[CCSD(T)//ωB97X-D3(BJ)] dissociative electron attachment to gas-phase GaHBr2 yielding H⁻ and GaBr2 (remark: not checked against measurements): 0 K thermochemical limit for the reaction = 2.50 eV
[HSE06 on r2SCAN geometries] InGaZnO4 quenched into the amorphous state at 270 K ps⁻¹, Zn atom (bonded to 4 O; 3.01 Å from the defect) at an O vacancy holding one H (charge +1; as H on metal; the missing O was bonded to 1 In and 2 Zn; nearest metals Zn at 1.8 Å, In at 2.2 Å, Zn at 2.3 Å, In at 2.8 Å and Ga at 3.1 Å) (remark: such values missed their lab check; a learned potential made the glass; includes a lasting rearrangement of the glass): ⁶⁷Zn C_Q = 23.2 MHz
[transition-state theory with Eckart tunneling on ωB97M-V//ωB97X-D3(BJ)] oxygen-transfer redox reaction OsO4(g) + CO(g) → OsO3(g) + CO2(g) (remark: this method missed its lab check on rates; spin-contaminated): log10 of the reaction efficiency k/k_coll at 100 °C in the high-pressure limit = -26.9, log10 of the reaction efficiency k/k_coll at 200 °C in the high-pressure limit = -21.9, log10 of the reaction efficiency k/k_coll at 300 °C in the high-pressure limit = -18.6, log10 of the reaction efficiency k/k_coll at 400 °C in the high-pressure limit = -16.2
[optB88-vdW//rev-vdW-DF2] surface-bound Al(N(CH3)2)Cl2 on Al3Sc (111), Al/Sc-terminated (remark: the same calculation in rev-vdW-DF2 missed its lab check): adsorption energy E_ads (negative = bound) = -2.11 eV, formation energy w.r.t. Al(s) + CH4(g) + NH3(g) + HCl(g) + H2(g) = -2.95 eV
[rev-vdW-DF2//r2SCAN+rVV10] HfF4(s) (C2/c), etch reaction HfF4(s) + 3 Hhfac(g) → HfF(hfac)3(g) + 3 HF(g) (remark: only r2SCAN+rVV10 has a lab check's verdict): overall ΔE per removed atom = 1.72 eV
[ωB97M-V//ωB97X-D3(BJ)] the gas-phase dissociation GeMe(OH)⁺ → GeMe⁺ + OH (remark: not checked against measurements): 0 K dissociation energy = 2.84 eV
[transition-state theory on RPBE//r2SCAN+rVV10] otherwise H-terminated 4H-SiC(000-1) with bilayer steps, reaction CH3* + H* → CH4(g) (recombinative desorption) at an atom of a step's edge and the lower terrace's nearest (Si-CH3 and C-H), surface supercell of 2.62 nm² (remark: r2SCAN+rVV10 missed its lab check on barriers; a state with two lone dangling bonds may have a lower, spin-polarized form): decadic logarithm of the kinetic constant for passing over the barrier, k in s⁻¹, at 1100 °C = 2.6, decadic logarithm of the kinetic constant for passing over the barrier, k in s⁻¹, at 1350 °C = 4.3, decadic logarithm of the kinetic constant for passing over the barrier, k in s⁻¹, at 1600 °C = 5.6
[ωB97M(2)//PBE0-D3(BJ)] gas-phase reaction Sn(OH)4 → Sn(OH)3 + OH (remark: not checked against measurements): BDE at 298 K = 377.0 kJ/mol
[RPBE on rescaled r2SCAN geometries] niobium phosphide (I41md), freestanding 0.67 nm thick membrane with (100) surface orientation, made, 4-layer slab at 300 K, current in the [001] direction (remark: not checked against measurements): ballistic Landauer conductance per unit width at μ − E_F = -0.2 eV = 1.47 G₀/nm, ballistic Landauer conductance per unit width at μ − E_F = -0.1 eV = 1.62 G₀/nm, ballistic Landauer conductance per unit width at μ − E_F = +0.1 eV = 2.94 G₀/nm, ballistic Landauer conductance per unit width at μ − E_F = +0.2 eV = 2.69 G₀/nm
[r2SCAN meta-GGA] polar o-ZrO2 with 3.12% of the cations replaced by Pb and 1.56% of the O sites left vacant as compensation, zero external stress, one Zr31PbO63 SQS supercell, one domain, index 1 for the long axis and 3 for the polar axis, pointing along P relative to fluorite (remark: not checked against measurements): piezoelectric coefficient e33 = -1.35 C m⁻², piezoelectric coefficient e31 = -1.92 C m⁻², piezoelectric coefficient e32 = -2.00 C m⁻², piezoelectric coefficient e15 = -0.30 C m⁻², piezoelectric coefficient e24 = 0.71 C m⁻²
[DFT (PBEsol)] Al vacancy on Al/Cu-terminated D513 Cu2Al3(11-20), ideal, unreconstructed surface (remark: the same calculation in r2SCAN missed its lab check on pure metals' adatoms; this ideal face wouldn't be stable in equilibrium): migration energy barrier in the [001] direction = 0.86 eV, E_a of diffusion ∥ [001], formation energy included, stoichiometric crystal at 300 °C = 1.71 eV, energy barrier to migration at right angles to [001] = 0.90 eV, diffusion activation energy Q = E_f + E_m across [001], stoichiometric crystal at 300 °C = 1.75 eV
[ωB97M-V//ωB97X-D3(BJ)] gas-phase formation of AlH(HCOO)(CH3) and CH4 from AlH(CH3)2 and HCOOH by protonolysis: enthalpy change of the reaction at 298 K = -210.7 kJ/mol, reaction Gibbs energy Δ_rG at 100 °C and 1 bar = -193.1 kJ/mol, reaction Gibbs energy Δ_rG at 200 °C and 1 bar = -188.9 kJ/mol, reaction Gibbs energy Δ_rG at 300 °C and 1 bar = -184.6 kJ/mol, reaction Gibbs energy Δ_rG at 400 °C and 1 bar = -180.4 kJ/mol
[rev-vdW-DF2] bare TiN(100), ordered monolayer of the phosphonic acid C12H11O3P (R-PO(OH)2 → RPO3H* + ½ H2, R = biphenyl-4-yl), 3.2 molecules per nm², 2 per cell (remark: this kind of calculation missed its lab check; such tilts were far too large): average tail tilt angle from the surface normal = 39 °
[r2SCAN+rVV10] monoclinic ZrO2, space group P21/c, with Ce substituted on 6.25% of the cation sublattice, lattice-matched to the polar phase's (111) plane under -3% biaxial strain, own minimum-energy orientation, cation disorder from a single Zr30Ce2O64 SQS (remark: not checked against measurements): film energy relative to the polar orthorhombic phase (Pca2_1) film = 23.7 meV per formula unit
[HSE06 on r2SCAN geometries] a-InGaZnO (In:Ga:Zn = 2:1:2), Zn atom (bonded to 4 O; to 5 O without the defect; 3.08 Å from the defect) at an O vacancy (charge +2; the missing O was bonded to 2 Ga and 1 Zn; nearest metals Zn at 2.1 Å, Ga at 2.3 Å, Ga at 2.8 Å, Zn at 3.1 Å and In at 3.1 Å) (remark: such values missed their lab check; a learned potential made the glass; the sign means little, as η is near 1): ⁶⁷Zn C_Q = -26.7 MHz
[r2SCAN+rVV10//rev-vdW-DF2] reaction Ru(dmbd)(CO)3* → Ru(dmbd)(CO)2* + CO* on Ru(0001), dmbd: 2,3-dimethylbutadiene (remark: the same calculation in rev-vdW-DF2 missed its lab check; a ligand is bound by another atom than usual): activation energy from the adsorbed reactant = 0.17 eV
[r2SCAN meta-GGA] wurtzite-type GaN with zinc substituted on 33.3% and niobium on 16.7% of the cation sites, 0 GPa, Ga24Zn16Nb8N48 quasirandom supercell, single configuration, one polar domain (remark: not checked against measurements): elastic constant C11 = 276 GPa, elastic constant C12 = 126 GPa, elastic constant C13 = 100 GPa, elastic constant C33 = 251 GPa, elastic constant C44 = 68 GPa
[HSE06 on r2SCAN geometries] amorphous In-Ga-Zn oxide (In:Ga:Zn = 1:2:1), O atom (bonded to 3 Ga; 3.39 Å from the defect) at interstitial H (charge +1; as a hydroxyl; nearest metals Zn at 2.4 Å, Zn at 2.5 Å, Zn at 2.7 Å, Ga at 3.1 Å and Ga at 3.1 Å) (remark: such values missed their lab check; a learned potential made the glass): nuclear quadrupole coupling constant C_Q of ¹⁷O = 5.71 MHz
[HSE06 ΔSCF on r2SCAN+rVV10 geometries] hydroxylated m-HfO2(-111) with terminal and bridging OH coverages of 2.3 and 2.3 nm⁻², surface O atom (bonded to Hf, and to Hf of the adsorbate; accepting an H bond from O; 0.2 Å above the adsorbate-free surface's top heavy atom) beside the adsorbed product of the step (O)2Hf(NMe2)2* + H2O → (O)2Hf(NMe2)(OH)* + HNMe2 (earlier: Hf(NMe2)4 binds at O-H and loses NMe2 as HNMe2, then the grafted group loses NMe2 as HNMe2 to another O-H), coverage 0.76 × 10¹⁴ cm⁻² (remark: its lab check passed, but had no case like this; the product may have lower forms): O 1s XPS binding energy referred to the vacuum level of the surface before adsorption and calibrated to a single measured peak = 534.33 eV, binding energy offset of the oxygen 1s photoemission peak from the substrate's own peak = -0.86 eV
[a collision-limit estimate on PBE0-D3(BJ) with Lindemann falloff] gas-phase reaction Sc(Me-amd)Cp2 → Sc(CH3NC(CH3)NCH2)Cp2 + H, Me-amd: N,N'-dimethylacetamidinate (remark: not checked against measurements): log10 of the upper-bound first-order rate constant (s⁻¹) at 300 °C under 100 Pa of N2 = -14.6
[CCSD(T)//ωB97X-D3(BJ)] gas-phase dissociative ionization e⁻ + TeCl(OiPr) → TeCl⁺ + OiPr + 2 e⁻ (remark: not checked against measurements): 0 K thermochemical limit for the reaction = 11.26 eV
[PBE0-D3(BJ) on r2SCAN+rVV10 geometries] borophosphosilicate glass with three B and two P to 14 Si (modelled as Si28B6P4O75), reaction B-O + HCl → B-Cl + H-O of one molecule with one B-O bond, at one 1.37 Å bond picked for a low transition state, with the attacked B bonded to 3 O, and the leaving O to 1 B and 1 Si at an angle of 127° to the bond (remark: the glass is a bond-switching model): theoretical zone-center band gap of the bare supercell before adding the molecule = 7.81 eV, theoretical zone-centre energy gap of the cell before the neighbouring molecule reacts = 7.80 eV
[r2SCAN+rVV10] one niobium atom on free-standing graphene with a double vacancy whose 4 edge atoms are replaced by nitrogen, adatom at its binding site (remark: the spin state depends on the k-mesh): local magnetic moment on the Nb atom from Hirshfeld partitioning = 1.74 μ_B, net spin magnetization = 2 μ_B
[r2SCAN+rVV10] (0001) face of beta-Si3N4 carrying 6.0 NH2 and 6.0 NH groups per square nanometer, etch step (*N)2(*NH)TiF + H2O(g) → (*N)2TiF(OH)···*NH2 (H2O adding across the Ti-N back bond (to *NH); Ti in place of the reacting Si atom), in-plane cell area of 1.50 nm² (remark: charges from the smooth valence density): q_Bader(TS) summed over the atoms from the gas = -0.08 e, total Bader charge of the gas-derived atoms in the adsorbed product state = -0.14 e
[HSE06 ΔSCF] HfO2/Ge(001) interface, mean line of the regular Hf atoms inside the amorphous HfO2 in a stack (remark: one small model of the interface): difference of the Hf 4f binding energy from that of gaseous HfF4 (the solid's counted from the valence band maximum of Ge, and the gas's from the vacuum level) = -9.73 eV
[r2SCAN+rVV10] otherwise H-covered Si(001)-2×1, reaction SiF4(g) → SiF3* + F* (dissociative adsorption) at the two atoms of one dimer (bare Si and bare Si), 2.36 nm² cell (remark: so low a frequency is only rough): lower bound on the magnitude of the TS imaginary frequency = 133 cm^-1
[DFT (PBEsol)] Ge(100)-(2×1), with one OH and one H on each dimer, and every OH on the same side of the row, band of the bend of OH bonded to Ge and Hf (the higher in wavenumber of 2 such; one mode per cell) at the reacting site after the step O-H* + HfCl4 → O-HfCl3* + HCl, 1.3 nm² cell (remark: not checked against measurements; the product may have lower forms; rough, from few k-points): IR band intensity per simulation cell (sum over both field directions parallel to the surface) = 150 km/mol
[r2SCAN + a Boltzmann size-effect model] body-centered cubic vanadium, single-crystalline, (111) top surface, in-plane current with I ⟂ [10-1], specularity parameter p = 0 at all surfaces (remark: the mean free path is too short for Boltzmann transport to be reliable): resistivity at 295 K for a film thickness of 5 nm = 32.5 μΩ cm, resistivity at 295 K for a film thickness of 10 nm = 30.9 μΩ cm, resistivity at 295 K for a film thickness of 20 nm = 30.2 μΩ cm
[CCSD(T)//ωB97X-D3(BJ)] the gas-phase dissociative ionization e⁻ + GaH2(NMe2) → GaH(NMe2)⁺ + H + 2 e⁻ (remark: not checked against measurements): 0 K thermochemical limit for the reaction = 10.08 eV
[HSE06-D3(BJ)//r2SCAN+rVV10] hydroxylated monoclinic ZrO2(-111), with 4.5 bridging OH per nm², tetrakis(dimethylamido)hafnium adsorbed on a full inhibitor layer of bis(dimethylamino)dimethylsilane (bound by SiMe2(NMe2)2 + H* → SiC4H12N* + C2H7N; 2.3 per nm²), 1.33 nm² cell (remark: not checked against measurements; the reference layer relaxed to a lower form): molecular adsorption energy (negative if bound) = -0.64 eV
[PBE0-D4//rev-vdW-DF2] Cr(C6H6)(CO)3(s), molecular solid, P21/m, 2 f.u. per primitive cell (remark: the same calculation in rev-vdW-DF2 missed its lab check on differences between like compounds; melting and decomposition are ignored; this method overstates metal-organics' vapor pressures, on average over tenfold): decadic logarithm of the saturation pressure p_sat in Pa at 25 °C = -1.0, decadic logarithm of the saturation pressure p_sat in Pa at 50 °C = 0.2, decadic logarithm of the saturation pressure p_sat in Pa at 100 °C = 2.2, decadic logarithm of the saturation pressure p_sat in Pa at 150 °C = 3.7, temperature for a sublimation pressure of 1 Torr = 371 K
[r2SCAN meta-GGA] Sc-substituted GaN in the rocksalt structure (Sc cation-site fraction 29.2%), unstressed, disorder represented by a single Ga34Sc14N48 quasirandom cell: lattice parameter a = 4.311 Å